First-principles data

formula & space group & case & measured & theory & calculated min. direct gap [eV] \\
\hline
stannite Cu2ZnSiTe4 & I-42m & - & band gap 1.47 eV (stannite, 300 K, direct) & DFT-HSE06 & 1.175 \\
NbHf$_{2}$YO$_{8}$ & No. 119 & - & - & RS-DDH & 4.621 \\
Ac$_{2}$CdO$_{4}$ & No. 139 & - & - & sX-LDA & 4.199 \\
ordered In$_{0.375}$Ga$_{0.5}$Al$_{0.125}$As & No. 6 & - & - & GW (G0W0@r2SCAN) & 0.746 \\
ordered Sr$_{2}$CaSn$_{0.5}$Ge$_{0.5}$Te$_{4}$ & No. 12 & - & - & DFT-HSE06 & 2.245 \\
Pb$_{2}$CaO$_{5}$ & No. 15 & - & - & DFT-PBEsol & 0.462 \\
C6H8N10O10 & P-1 & +0.8% biaxial strain in the (010) plane & - & TASK & 3.043 \\
ordered W$_{0.5}$Mo$_{0.5}$S$_{0.5}$Se$_{1.5}$ & No. 11 & - & - & vdW-DF-cx & 1.298 \\